Computed values

[GaF3(H2O)3]⁰(aq), octahedral, S = 0; B3LYP-D4/C-PCM with no outer waters; O–H bond length of the H with the most positive partial charge 0.973 Å; ZPVE 209.2 kJ mol⁻¹; gallium coordination number (CN) 6
monoclinic ZrO2 [P21/c], F on O's site next to interstitial H, charge +1, spin 1/2, on the O site with 3 Zr at a mean 2.09 Å, about C1 symmetry, nucleus: Zr with 7 O at 2.05 to 2.25 Å, 3.34 Å from the atom with the most spin; DD-PBE0 on HSE06 geometries (remark: not checked against measurements; this charge is never the stable one); e²qQ/h (⁹¹Zr) -30.5 MHz
gaseous CoI2, name: cobalt diiodide; ωB97X-D3(BJ); stockholder (Hirshfeld) charge on Co 0.31 e; Hirshfeld net atomic charge on each iodine -0.15 e; Co Hirshfeld spin population 2.65; per-atom I Hirshfeld spin population 0.18
AlN(10-10) surface with each top-layer Al capped by one NH2 and each top-layer N by one H, band of the less bonded N-H stretch of hydrogen-bonded NH2 bonded to Al (one mode per cell) at the reacting site after the step N-H* + SiMe3(NMe2) → N-SiMe3* + HNMe2, lateral cell size 0.9 nm²; GGA-PBEsol (remark: not checked against measurements; the product may have lower forms); IR intensity per cell with the field normal to the surface 11 km/mol